{"formula": "ZrNiCuAl", "sg": "F-43m", "case": "Pb replacing Al (PbAl), 1 in every 8 substituted", "xc": "HSE06 hybrid DFT", "near-Fermi-level density of states (DOS, window half-width ≈ 0.4 eV) [states/eV per atom]": 0.272}
{"formula": "Mg₂Ga₂S₅", "sg": "P-3m1", "case": "sheet, layer number N = 1", "xc": "HSE06+D3", "mean nearest-neighbour distance [Å]": 2.338, "separation of the outermost nuclei along the surface normal [Å]": 12.02, "lattice parameter along the a axis [Å]": 3.686}
{"formula": "Ag₃Mn₃VSe₈", "sg": "R-3m", "case": "neutral Se vacancy (Vac_Se) (6-fold site), 30-site supercell", "xc": "r2SCAN meta-GGA", "near-Fermi-level density of states (DOS, window half-width ≈ 0.4 eV) [states/eV per atom]": 0.334, "spin polarization near EF [%]": 95.31, "total spin moment per cell [Bohr magnetons]": 28, "largest local magnetic moment (spin contribution) [Bohr magnetons]": 4.206}
{"formula": "ZnAl2SnO6", "sg": "R3", "case": "Ge substituting for Sn, 1 in 4", "xc": "r2SCAN meta-GGA", "calculated maximum bandgap in the neighbourhood of the Fermi energy [eV]": 3.599, "calculated HOMO-LUMO gap [eV]": 3.599}